DFT results

Formula & Space group & Case & Theory & Remark & Result \\
\hline
tetragonal YRuIn$_{5}$ intermetallic & P4/mmm, No. 123 & - & r²SCAN & - & density of electronic states g(E) within roughly 0.2 eV on either side of the Fermi level 0.380 states/eV per atom \\
orthorhombic manganese arsenide MnAs$_{2}$ & Pnnm, No. 58 & - & optB86b-vdW & - & density of electronic states g(E) within roughly 0.2 eV on either side of the Fermi level 0.378 states/eV per atom; spin polarisation near the Fermi level -96.06 %; largest local spin magnetic moment μ$_{spin}$ 1.043 μ_B \\
HfNiC & P-62m & - & LDA+SOC & doubtful: the average over energy may be far from the value at the Fermi level itself, and can even change the other way & density of electronic states g(E) within roughly 0.2 eV on either side of the Fermi level 0.286 states/eV per atom \\
trigonal Lu$_{3}$GeS$_{2}$ & P-3m1, No. 164 & fixed Sc$_{3}$GeS$_{2}$ cell & GGA-PBEsol & - & density of electronic states g(E) within roughly 0.2 eV on either side of the Fermi level 0.429 states/eV per atom; direction-averaged Drude plasma frequency 4.121 eV; intraband plasma frequency ω$_{p}$ (E ∥ ab) 4.343 eV; Drude plasma frequency for light polarized along c 3.638 eV; direction-averaged resistivity scaling figure of merit (ρ$_{0λ}$) 17.08 10⁻¹⁶ Ω m²; ρλ figure of merit for basal-plane transport 15.44 10⁻¹⁶ Ω m² \\
tetragonal CoNiZnGa intermetallic & I-4m2, No. 119 & - & r²SCAN & - & density of electronic states g(E) within roughly 0.2 eV on either side of the Fermi level 0.612 states/eV per atom; ⟨v$_{F}$⟩ 3.413 10⁵ m/s \\
hexagonal Ru$_{2}$Ir intermetallic & P-6m2, No. 187 & - & rSCAN & - & density of electronic states g(E) within roughly 0.2 eV on either side of the Fermi level 0.793 states/eV per atom \\
tetragonal CdTiTa intermetallic & P4/nmm, No. 129 & - & GGA-PBEsol & - & density of electronic states g(E) within roughly 0.2 eV on either side of the Fermi level 0.763 states/eV per atom; polycrystalline shear modulus in the Voigt-Reuss-Hill approximation 52.84 GPa; Hill-averaged Young's modulus 137.6 GPa; C$_{11}$ 188.1 GPa; C$_{12}$ 88.53 GPa; C$_{13}$ 97.03 GPa \\
HfZrZnIn & I4/mmm & at 5 GPa & r2SCAN+D3(BJ)-ATM & - & density of electronic states g(E) within roughly 0.2 eV on either side of the Fermi level 0.749 states/eV per atom \\